Simulation summary

non-crystalline SiO2 with 4.1 surface OH groups per square nanometer, tricarbonyl(trimethylenemethane)ruthenium adsorbed on a full inhibitor layer of butanoic acid (bound by nPrCOOH + OH* → C4H7O2* + H2O; 3.4 per nm²), less one molecule per cell,, in-plane cell area 1.45 nm², pressure of the gas 10 Pa by transition-state theory on HSE06-D3(BJ)//r²SCAN+rVV10 (remark: not checked against measurements; one patch of a glass that a learned potential made; the slab has a lower form; with estimated vibrations) => base-10 logarithm of the equilibrium fractional coverage of the intact adsorbate at 250 °C, without reactions -8.5
non-crystalline Al2O3 with 7.2 surface OH groups per square nanometer, MoO2Cl2 adsorbed on a full inhibitor layer of benzenethiol (bound by PhSH + OH* → C6H5S* + H2O; 2.7 per nm²), in-plane cell area 1.11 nm², pressure of the gas 10 Pa by transition-state theory on rev-vdW-DF2//r²SCAN+rVV10 (remark: not checked against measurements; one patch of a glass that a learned potential made; the slab has a lower form; with estimated vibrations) => base-10 logarithm of the equilibrium fractional coverage of the intact adsorbate at 400 °C, without reactions -6.6
amorphous HfO2 with 6.7 OH per nm², tetrakis(dimethylamido)hafnium adsorbed on a full inhibitor layer of trichloro(propyl)silane (bound by Si(nPr)Cl3 + H* → SiC3H7Cl2* + HCl; 2.5 per nm²), less one molecule per cell,, 1.19 nm² cell, gas at 10 Pa by transition-state theory on ωB97M-V//r²SCAN+rVV10 (remark: not checked against measurements; one patch of a glass that a learned potential made; with estimated vibrations) => base-10 logarithm of the equilibrium fractional coverage of the intact adsorbate at 250 °C, without reactions -5.3
Ru (0001), bare, HfI4 adsorbed on a full inhibitor layer of ethanol (bound by EtOH → C2H5O* + ½ H2; 5.7 per nm²), less one molecule per cell,, in-plane cell area 1.57 nm², pressure of the gas 10 Pa by transition-state theory on optB88-vdW//r²SCAN+rVV10 (remark: not checked against measurements; it binds more strongly between the inhibitors; with estimated vibrations) => base-10 logarithm of the equilibrium fractional coverage of the intact adsorbate at 250 °C, without reactions -9.0
TiN(100) (clean surface), MoCl5 adsorbed on a full inhibitor layer of acetylacetone (enol) (bound by Hacac → C5H7O2* + ½ H2; 3.4 per nm²), in-plane cell area 1.78 nm², pressure of the gas 10 Pa by transition-state theory on rev-vdW-DF2//r²SCAN+rVV10 (remark: not checked against measurements; each molecule is taken to wait as the bound ion; the adsorbed precursor is ionized, so this holds only at about one per cell; with estimated vibrations) => base-10 logarithm of the equilibrium fractional coverage of the intact adsorbate at 400 °C, without reactions -0.2
amorphous Si3N4 surface with 4.3 NH2 nm⁻² and 4.3 NH nm⁻², bis(ethylcyclopentadienyl)ruthenium adsorbed on a full inhibitor layer of dichlorodimethylsilane (bound by SiMe2Cl2 + H* → SiC2H6Cl* + HCl; 2.6 per nm²), in-plane cell area 1.16 nm², pressure of the gas 10 Pa by transition-state theory on optB88-vdW//r²SCAN+rVV10 (remark: not checked against measurements; one patch of a glass that a learned potential made; the slab has a lower form; with estimated vibrations) => base-10 logarithm of the equilibrium fractional coverage of the intact adsorbate at 250 °C, without reactions -4.6
Cu (111), bare, H2O adsorbed on a full inhibitor layer of 3-hexyne (bound by hexyne → C6H9* + ½ H2; 2.7 per nm²), in-plane cell area 1.48 nm², pressure of the gas 10 Pa by transition-state theory on optB88-vdW//r²SCAN+rVV10 (remark: r2SCAN+rVV10 missed its lab check on layers' densities and losses) => base-10 logarithm of the equilibrium fractional coverage of the intact adsorbate at 250 °C, without reactions -7.3
bare W(110), MoCl5 adsorbed on a full inhibitor layer of benzaldehyde (bound by benzaldehyde → C7H5O* + ½ H2; 2.0 per nm²), less one molecule per cell,, 1.48 nm² cell, gas at 10 Pa by transition-state theory on r²SCAN+rVV10 (remark: not checked against measurements; with estimated vibrations) => base-10 logarithm of the equilibrium fractional coverage of the intact adsorbate at 400 °C, without reactions 0.0
Cl-capped silicon (100)-(2×1) surface, one Cl on each atom of the dimers, HfCl4 adsorbed, in-plane cell area 1.18 nm², pressure of the gas 10 Pa by transition-state theory on HSE06-D3(BJ)//r²SCAN+rVV10 (remark: not checked against measurements) => base-10 logarithm of the equilibrium fractional coverage of the intact adsorbate at 250 °C, without reactions -8.8
bare Mo(110), HfCl4 adsorbed on a full inhibitor layer of 3-hexyne (bound by hexyne → C6H9* + ½ H2; 3.3 per nm²), less one molecule per cell,, 1.54 nm² cell, gas at 10 Pa by transition-state theory on r²SCAN+rVV10 (remark: not checked against measurements; it binds more strongly between the inhibitors; with estimated vibrations) => base-10 logarithm of the equilibrium fractional coverage of the intact adsorbate at 250 °C, without reactions -8.2
hydroxylated m-ZrO2(-111) slab carrying 4.5 bridging OH per nm², Mo(C6H6)2 adsorbed, in-plane cell area 1.33 nm², pressure of the gas 10 Pa by transition-state theory on r²SCAN+rVV10 (remark: not checked against measurements; a structure isn't fully relaxed) => base-10 logarithm of the equilibrium fractional coverage of the intact adsorbate at 250 °C, without reactions -4.5